Simulation summary

crystal, space group, functional, remark, result
Sr2Au, Pnnm, r2SCAN, -, mean Bader basin volume (Sr) 30.6 Å³; mean Bader basin volume (Au) 63.8 Å³
tetragonal Ti2VCuN, #123, r2SCAN, -, interband ε2 (3 eV) 14; interband ε2 (5 eV) 8.4
IrPt2Ag, R-3m, r2SCAN, -, volume 15 Å³ per atom
monoclinic Cu2NiO4, #12, r²SCAN+U, -, energy above hull 98 meV/atom; density 5.46 g/cm³
orthorhombic RhGaGe2, #63, r2SCAN, "metallic, and in good metals electrons carry most of the heat", bulk over shear modulus 2.19; longitudinal sound speed 4.95 km/s; transverse sound speed 2.64 km/s; mean sound speed 2.95 km/s; Debye temperature 345 K; minimum lattice thermal conductivity 0.88 W/(m K)
cubic LiInCr4S8, #216, r2SCAN, -, mean electron mass 0.31 electron masses
orthorhombic YMg5Ni, #63, r2SCAN, -, field gradient Vzz (Y) 5.87 ×10²¹ V/m²; field gradient's asymmetry (Y) 0.10; field gradient Vzz (Ni) 1.89 ×10²¹ V/m²; field gradient's asymmetry (Ni) 0.62; quadrupole coupling size (Ni) 7.41 MHz; highest NQR line (Ni) 3.94 MHz
hexagonal Y3NiAl5, #189, r2SCAN, -, states at the Fermi level 0.28 per eV per atom